DFT results

Calculations on a Zn_In center (next to 3 P and 1 Sb) in trigonal ordered InP₀.₅As₀.₂₅Sb₀.₂₅ (#156) (1 in every 16 substituted) with HSE06 (remark: doubtful) yield a net spin magnetization integrated over the cell of 0.000 μB and a largest atomic spin magnetic moment of 0.000 μB.
With GGA-PBEsol, we obtain for a neutral N vacancy (site 2 of 3) in ScGa3Al2N6 (P-4m2) (48-atom cell) (remark: doubtful: the moment doesn't fit the electron count, so bands are partly filled on this k-mesh) a net spin magnetization integrated over the cell of 0.556 μB and a largest atomic spin magnetic moment of 0.043 μB.